At the SCAN+rVV10 level, Ba3Lu2O6 [I4/mmm] shows a harmonic mean of the directional hole effective masses of 1.468 m₀.